Simulation summary

[binary-encounter-Bethe (BEB) theory on G0W0 levels//ωB97X-D3(BJ)] gaseous Mg(O2CH)2, name: bis(formato)magnesium (remark: not checked against measurements): total electron ionization cross section at 12 eV = 0.00499 Å², total electron ionization cross section at 15 eV = 0.905 Å², total electron ionization cross section at 20 eV = 3.01 Å², total electron ionization cross section at 30 eV = 6.70 Å², total electron ionization cross section at 50 eV = 10.3 Å², total electron ionization cross section at 70 eV = 11.6 Å²
[r²SCAN+rVV10] EtSH adsorbed on bare diamond(100), with symmetric dimers (2×1), non-dissociative adsorption, θ = 0.99 nm⁻² (remark: this method missed its lab check; a lower magnetic state wasn't used; at best metastable, as a reacted form is lower in r2SCAN+rVV10): E_ad (negative values indicate attraction to the surface) = -0.57 eV
[r²SCAN molecular dynamics] InGaZnO4, primary O recoil, layered, Ga/Zn-ordered structure, axes b < a < c, bonded to 3 In and 1 Zn, 182-atom cell at 0 K, kicked along [0.04 1 0.49], 31° from pointing at a bonded neighbour, on a line that passes 1.1 Å from the O atom 2.6 Å ahead, one trajectory after a recoil of 20.6 eV (remark: may be off, as a trajectory didn't conserve energy well): time to peak potential energy = 94.8 fs, distance of the primary knock-on atom (PKA) from its initial position when the potential energy is highest = 3.91 Å, closest approach between any two gallium atoms in the cell = 2.77 Å, shortest Ga-In interatomic distance in the supercell during the trajectory = 3.20 Å, shortest Ga-O interatomic distance in the supercell during the trajectory = 1.66 Å, shortest Ga-Zn interatomic distance in the supercell during the trajectory = 2.75 Å
[DFT-LDA] rock salt AlN with Li on 16.7% of the cation sites and P on 16.7% of the cation sites, stress-free, one quasi-random Al32Li8P8N48 cell (remark: the same calculation in r2SCAN+rVV10 missed its lab check): energy relative to the wurtzite-type (B4) structure = 89.7 meV per formula unit